{"compound": "intermediate in the aqueous oxidation of the Ge-Si bond of GeH3-SiH3 (a cluster model of SiGe) by H2O2 with HF", "system": "3 further explicit waters, etchant at 1 mol/L, its parts already together, multistep oxidation; at this point: with the bond whole", "method": "B3LYP-D4/C-PCM", "Ge-Si distance (bond to the leaving group) [Å]": 2.418}
{"compound": "amorphous In-Ga-Zn-O (In:Ga:Zn = 2:3:1)", "system": "O atom (bonded to 1 In, 1 Ga and 2 Zn; 2.90 Å from the defect) at an O vacancy (charge +2; the missing O was bonded to 2 Ga and 1 Zn; nearest metals Ga at 2.0 Å, Zn at 2.1 Å, Zn at 2.7 Å, Ga at 3.2 Å and Ga at 3.2 Å)", "method": "HSE06 on r2SCAN geometries", "remark": "such values missed their lab check; a learned potential made the glass; includes a lasting rearrangement of the glass", "quadrupole coupling C_Q of ¹⁷O [MHz]": 3.63}
{"compound": "amorphous-phase In₂O₃", "system": "O atom (bonded to 3 In; 2.50 Å from the defect) at interstitial H (charge -1; as H on metal; nearest metals In at 1.8 Å, In at 2.0 Å, In at 3.1 Å, In at 3.2 Å and In at 3.2 Å)", "method": "LAK on r2SCAN geometries", "remark": "such values missed their lab check; a learned potential made the glass; usually not the lowest form at this charge", "quadrupole coupling C_Q of ¹⁷O [MHz]": 3.62}
{"compound": "parallel bilayer of CdI₂-type ZnBr₂ on ZrSe₂ in AbC BcA stacking", "system": "stacking order: bottom → top, anions: uppercase, in-plane lattices: strained to match", "method": "DFT (LDA)", "remark": "not checked against measurements; rough, as the gap is nearly or fully closed", "valence band maximum relative to the vacuum above [eV]": -5.519, "conduction band minimum relative to the vacuum above [eV]": -5.375}
{"compound": "monoclinic hafnium oxide", "system": "tin–zirconium complex (Sn_Hf–Zr_Hf), charge -1, spin 1/2, about C1 symmetry, nucleus: O with 3 Hf at 2.11 to 2.20 Å and 1 Sn at 2.36 Å, 2.36 Å from the atom with the most spin", "method": "r2SCAN on HSE06 geometries", "remark": "this charge is never the stable one", "quadrupole coupling eQVzz/h of ¹⁷O [MHz]": -0.86, "net spin on the atom (in its Voronoi cell) [electrons]": 0.059}
{"compound": "amorphous ternary oxide containing indium and gallium in a mole ratio of 1 to 2", "system": "O atom (of a hydroxyl; neighbours Ga at 1.93 Å (which has 4 O), In at 2.28 Å (7 O); H at 1.003 Å; 1.0 Å from the defect) at interstitial H (charge -1; as a hydroxyl; nearest metals Ga at 2.4 Å, In at 2.6 Å, Ga at 2.7 Å, Ga at 2.8 Å and Ga at 3.1 Å)", "method": "LAK on r2SCAN geometries", "remark": "such values missed their lab check; a learned potential made the glass; metals trap two of the electrons, and in HSE06 such forms are almost never as stable as charge +1; includes a lasting rearrangement of the glass", "quadrupole coupling C_Q of ¹⁷O [MHz]": -4.60, "field-gradient asymmetry η": 0.73}
{"compound": "interstitial H near the interface of SiO2 on Ge(001)", "system": "1.0 Å into the amorphous SiO2 from interface 2, bonded to 1 O at charge +1, bonded to 1 O at charge -1, Fermi level at the VBM of Ge, against H2 molecules", "method": "DFT-r2SCAN", "remark": "one site in one model; not checked against measurements", "formation energy (charge +1) [eV]": 0.46}
{"compound": "gallium arsenide (GaAs)", "space_group": "F4̄3m", "system": "ordered substitutional alloy with Se occupying 1/8 of the As sites, electrically neutral F4̄3m cell of Ga₈As₇Se, tensile test along [111], fully relaxed apart from the imposed strain", "method": "HSE06 on r2SCAN geometries", "remark": "on a coarse k-mesh that may miss the band edges", "band gap (from the highest filled to the lowest empty level, so zero if the guest adds carriers, at r2SCAN's highest stress) [eV]": 0.00}
{"compound": "HF-mediated scission, with H₃O⁺ present, of the Ge-Ge σ bond in GeH(GeH₃)₂-GeH₃ in water (cluster model of germanium)", "system": "3 additional explicit waters, 1 M preassociated etchant, dissociative mechanism", "method": "ωB97M-V/C-PCM//B3LYP-D4", "remark": "this method missed its lab check; a structure keeps a stray imaginary mode", "Gibbs energy of the reactant complex relative to the separated reactants (25 °C) [kJ/mol]": 54.0}
{"compound": "gaseous In(NHtBu)2", "system": "name: bis(tert-butylamido)indium", "method": "ωB97M-V//ωB97X-D3(BJ)", "remark": "not checked against measurements", "adiabatic ionization energy [eV]": 5.93}
{"compound": "OH on 4H-SiC(0001̄) terminated by one H atom per surface C atom", "system": "adsorbed without dissociation, 1.02/nm²", "method": "ωB97M-V//r2SCAN+rVV10", "remark": "not checked against measurements; a bond of the surface opens", "adsorption energy (negative if bound) [eV]": -1.35}
{"compound": "low quartz (silica)", "system": "nitrogen–fluorine complex (N_O–Fᵢ), spin-polarized, total moment 1 μB at charge state +1 and 0 μB at charge state 0", "method": "DFT-r2SCAN", "remark": "this method missed its lab check", "transition level above valence band (+1/0) [eV]": 0.91, "transition level below conduction band (+1/0) [eV]": 5.70}
{"compound": "amorphous InGaZnO₄ with 6.9 OH/nm²", "system": "band of the Si-H stretch of SiH3 bonded to O (the highest in wavenumber of 3 such; one mode per cell) at the reacting site after the step O-H* + SiH3(NiPr2) → O-SiH3* + HNiPr2, in-plane cell area of 1.2 nm²", "method": "DFT-PBEsol", "remark": "such values missed their lab check in r2SCAN+rVV10; one small patch, and a learned potential made the glass; the product may have lower forms", "harmonic wavenumber [cm-1]": 2156}
{"compound": "H interstitial in amorphous In-W-Zn-O (In:W:Zn = 3:1:2)", "system": "charge +1, hydroxyl O bonded to In at 2.12, 2.21 and 2.33 Å, next O at 1.67 Å from H", "method": "DFT-r2SCAN", "remark": "a learned potential made the glass; this method's wavenumbers just missed their lab check", "harmonic O-H stretch wavenumber [cm-1]": 3000, "O-H bond length [Å]": 1.001, "Bader charge of H [e]": 0.62}
{"compound": "vitreous GeSe₂", "system": "one CO molecule", "method": "PBE0-D3(BJ) on r2SCAN+rVV10 geometries", "remark": "not checked against measurements; a learned potential made the glass; in some cells a lower path may be missing, or one of the path's saddles is unconfirmed, so the barrier may be too low, or what the saddle joins is unconfirmed, or the top is approximate, as no saddle converged", "barrier to permeation (highest point of the easiest path through the glass, relative to the free gas, median over 5 cells) [eV]": 0.49}
{"compound": "(0001) surface of AlN with three fluorine atoms for every four outermost aluminum atoms", "system": "Zn atom (bonded to 2 C, and to F and 2 Al of the surface) of intact adsorbed ZnEt2, coverage = 1.00/nm2", "method": "PBEsol ΔSCF on r2SCAN+rVV10 geometries", "remark": "its lab check passed, but had no case like this; the slab has an unscreened polarization field; the slab's own field lowers the top's lines by roughly 0.55 eV against the substrate's; its calibration, in a metal, may not carry over; at best metastable, as a reacted form is lower; a bond of the surface opens", "core-level Zn 2p3/2 binding energy (from the vacuum level of the adsorbate-free surface, calibrated to one measured line) [eV]": 1029.27}